DFT results

crystal; space group; case; method; remark; defect formation energy [eV]
ordered Sr4.5Ca0.5Si3; C2/m, No. 12; neutral interstitial silicon, 32-atom cell, from the pure elements; r2SCAN; doubtful: it includes the strain energy of another functional's geometry; 0.98
Na2AcYSe4; P2/m; neutral Ac-on-Y antisite, 32-atom cell, from the pure elements; PBEsol; -; 0.03
Zr2Pd2Ag2InAl; P-4m2; neutral Al vacancy, 32-atom cell, from the pure elements; WC; doubtful: it includes the strain energy of another functional's geometry; 3.13
ordered Hf0.5Ti0.5MoN; Pm, No. 6; neutral hafnium-on-titanium antisite, 24-atom cell, from the pure elements; HSE06; doubtful: it includes the strain energy of another functional's geometry; 0.36
LaAu2AgAl2; P-3m1, No. 164; neutral vacancy on the silver sublattice, 24-atom cell, from the pure elements; r2SCAN; -; 0.72
Cs2IrPdO6; P-3m1, No. 164; neutral interstitial cesium, 30-atom cell, from the pure elements; PBEsol; "not the ground state; doubtful: the cell isn't fully relaxed"; -0.11
Cs2AgCl; Cmcm, No. 63; neutral vacancy on the cesium sublattice (7-fold site), 40-atom cell, from the pure elements; r2SCAN; doubtful; 1.32
Lu5Ge3C; P6_3/mcm, No. 193; neutral vacancy on the carbon sublattice, 36-atom cell, from the pure elements; HSE06; doubtful: it includes the strain energy of another functional's geometry; -1.12